## BaLaHf2N4 [P4/nmm, No. 129]
DFT (r2SCAN) results
volume: 17.2 Å³/atom

## Ga2Al7 [Immm, No. 71]
DFT (r2SCAN) results
G: 26 GPa
Young's modulus (Y): 72 GPa

## SrCu2O4 [I4_1/amd, No. 141], (105) slab, slab: large
the study of adsorption in HSE06 (starting from r2SCAN's structures) results
OH adsorption energy (HSE06): 0.19 eV

## PdTa2O7 [C2/c]
DFT (r2SCAN) results
volume: 11.5 Å³/atom